Simulation summary

crystal & space group & case & theory & result \\
\hline
Y$_2$W$_2$O$_9$ & P2$_1$/c, #14 & - & hybrid DFT (HSE06) & average volume per atom 12 A^3/atom \\
α-MnMoO4 & C2/m & gap: own, wavelength: 589, thickness: 30 & r2SCAN+U with independent particles and r2SCAN+U's gap & polarization anisotropy of the absorption onset 0.22 eV; linear absorption coefficient at a wavelength of 589 nm 0.00 per μm; theoretical maximum solar cell efficiency for a film 30 nm thick 2.91 %; ion-clamped dielectric constant within the independent-particle approximation (IPA) 4.63 \\